First-principles data

Compound; Space group; System; Method; Remark; Result; lab value
tetragonal Zn2AgZr; P4/mmm, No. 123; Cu substituting for Zn (CuZn), 1 of 16 replaced; r2SCAN+SOC; -; substitution energy 0.43 eV; -
monoclinic Ga5In2PAs6; Cm, No. 8; Ge substituting for As (GeAs) (site 1 of 6), 1 of 18 replaced; r2SCAN; doubtful; substitution energy 1.32 eV; -
Ge3Si; Cm; neutral Ge vacancy (site 2 of 12), 64-atom cell; GFN1-xTB (tight binding); -; calculated electronic gap between occupied and empty levels 0.000 eV; -
Y6GaSb2; P31m; -; optB86b-vdW; -; DOS within ~0.4 eV of E_F 1.379 states/eV per atom; -
tetragonal NbTa2O6; P42/mnm, No. 136; -; PBEsol+DMFT; -; "maximum dynamically screened moment of a d shell in the paramagnetic state 0.395 Bohr magnetons; largest instantaneous d-shell magnetic moment 1.452 Bohr magnetons; quasiparticle mass enhancement 1.486"; -
tetragonal Zr3Ba4O10; I4/mmm, No. 139; Br substituting for O (BrO) (site 3 of 4), 1 of 20 replaced; r2SCAN; doubtful; substitution energy 4.27 eV; -
trigonal Cu2YbLiP2; P-3m1, No. 164; (10-10) surface plane, 10.2 Å thick layer; PBEsol; -; DOS within ~0.2 eV of E_F 1.043 states/eV per atom; -
cubic ordered Mg2Si0.25Ge0.75; Pm-3m, No. 221; -; PBEsol; -; "transverse wave speed c_T in a polycrystalline solid 3.890 km/s; Debye temperature (elastic) 460.3 K"; -
tetragonal Ga2PtRhCa; P4/nmm, No. 129; (100) surface plane, 4.2 Å thick layer; r2SCAN; doubtful; DOS within ~0.2 eV of E_F 0.573 states/eV per atom; -
Y4CS3; I4/mmm; Se substituting for S (site 1 of 2), 1 in 12; PBEsol; -; substitution energy 0.70 eV; -
orthorhombic SrSO2; Aea2, No. 41; -; LDA; -; cell volume per atom 15.4 Å^3/atom; -
trigonal GaIn5P4As2; P3m1, No. 156; neutral interstitial O (O(i)), 36-atom supercell, referenced to the pure elements; HSE06; doubtful: it includes the strain energy of another functional's geometry; formation energy E_f -1.23 eV; -
rhombohedral Sn4AuNi2; R-3m, No. 166; Pd substituting for Sn (PdSn) (10-fold site), 1 of 16 replaced; HSE06; -; DOS within ~0.4 eV of E_F 0.294 states/eV per atom; -
trigonal Sn3Ga3Au4; P3m1, No. 156; neutral Au-site vacancy (VAu) (site 4 of 4), supercell size: 40 atoms; HSE06; -; DOS within ~0.4 eV of E_F 0.303 states/eV per atom; -
NiPtFeMo; -; thin (100)-oriented layer, thickness ≈ 7 Å, Ru substituted for the outermost Fe; optB86b-vdW; doubtful; total magnetic moment per atom 0.22 Bohr magnetons per atom; -
hexagonal Sn3Rh9Y3Si2; P-62m, No. 189; Lu substituting for Y (LuY), 1 of 6 replaced; PBEsol; -; substitution energy 0.00 eV; -
MgZrRhCu; F-43m; -; PBEsol; -; DOS within ~0.4 eV of E_F 0.708 states/eV per atom; -
monoclinic Ba4SbI5; C2/m, No. 12; -; HSE12; -; calculated band-gap energy 2.25 eV; -
tetragonal BiIrBa2N; P4/mmm, No. 123; Sb substituting for Ir (SbIr), 1 of 6 replaced; HSE06; -; DOS within ~0.4 eV of E_F 0.280 states/eV per atom; -
tetragonal W3NbSi8; P4/mmm, No. 123; Zn substituting for Si (ZnSi) (site 4 of 4), 1 of 32 replaced; r2SCAN; -; DOS within ~0.4 eV of E_F 0.206 states/eV per atom; -
tetragonal Pd14NbSc; P4/mmm, No. 123; neutral Pd-site vacancy (VPd) (site 1 of 5), supercell size: 32 atoms; r2SCAN; -; "mean outward NN displacement Δr around the defect -0.014 angstrom; maximum displacement of a host atom from its unrelaxed position 0.024 angstrom"; -
hexagonal Ga2La; P6/mmm, No. 191; -; r2SCAN; -; "unit-cell edge length a 4.296 angstrom; unit-cell edge length c 4.489 angstrom; crystallographic density D_x 6.442 g/cm³; avg. NN distance r_NN 2.769 angstrom; mean separation ⟨d⟩ between lanthanum and its 12 closest neighbors 3.345 angstrom"; a = 4.32, c = 4.416 Å (AlB2 type)
monoclinic Sn3Ba2O8; C2/m, No. 12; (110) surface plane, 11.4 Å thick layer; MACE-MPA-0 (machine-learned potential); -; γ_surf 0.77 J/m^2; -
monoclinic Hf3Se4; C2/m, No. 12; (010) surface plane, 8.9 Å thick layer; r2SCAN; -; "avg. NN distance r_NN 2.607 angstrom; extent of the slab's atomic coordinates along the surface normal 8.067 angstrom; minimum nearest-neighbour distance 2.533 angstrom"; -
Ti4Rh5Al; P4/mmm; (110) surface, 4.1 Å film; PBEsol; -; calculated band-gap energy 0.00 eV; -
hafnium lead carbide MAX phase; -; (11-20) surface plane, 6.7 Å thick layer; HSE06; -; calculated band-gap energy 0.00 eV; -
CsRbSr2Sb2; P4mm; -; PET-OMAD-S (machine-learned potential); -; "polycrystalline shear modulus in the Voigt-Reuss-Hill approximation 6.44 GPa; aggregate Young's modulus Y (VRH) 17.02 GPa; mixing enthalpy with respect to P4/nmm RbSrSb and P4/nmm CsSrSb 1.014 meV atom⁻¹; ν (Hill average) 0.322; longitudinal wave velocity of the polycrystalline aggregate 2.505 km/s; transverse wave speed c_T in a polycrystalline solid 1.285 km/s"; -
hexagonal CuLaMg4; P-62m, No. 189; Ag substituting for Mg (AgMg) (next to 2 Cu, 2 La and 8 Mg), 1 of 24 replaced; PBEsol; -; substitution energy -0.22 eV; -
orthorhombic PtTa; Cmcm, No. 63; -; PBEsol; -; lowest q = 0 optical phonon frequency ν_opt (minus sign if imaginary) 87.05 cm-1; -
orthorhombic Au6La5Ca; Immm, No. 71; -; r2SCAN; -; DOS within ~0.4 eV of E_F 0.766 states/eV per atom; -
orthorhombic BiAsS3; Pnma, No. 62; (001) surface plane, 19.5 Å thick layer; r2SCAN; -; γ_surf 0.16 J/m^2; -
trigonal GaRu3Ti2; P-3m1, No. 164; -; PBEsol; -; ΔE_f -0.68 eV atom⁻¹; -